Computed values

crystal, space group, functional, result
CaMgFe4O6, C2/m, GGA-PBEsol, average nearest-neighbor distance around Mg (CN = 6) 2.089 Å; average nearest-neighbor distance around Ca (CN = 6) 2.252 Å
MgTlI₃, P2₁/m, r²SCAN+rVV10, average nearest-neighbor distance around Mg (CN = 6) 2.936 Å